| crystal | system | functional | remark | solution energy (taking up β-Ga2O3 and NH3 and giving off wurtzite ZnO and H2O) [eV per Ga] |
|---|---|---|---|---|
| unsupported w-ZnO(0001) film (P6_3mc, 7 cation layers) | 2×2 cell, with 2 × (OH⁻ added on the positive face and H⁺ added on the negative face), doped with 1 Ga for Zn and 1 N for O per 36 Å² cell, dopants in the middle layers | PBEsol on r²SCAN+rVV10 geometries | not checked against measurements | 1.179 |